Formula	Space group	Theory	V/N [Å^3/atom]
La4Ag2AuIn	R-3m	r2SCAN meta-GGA	28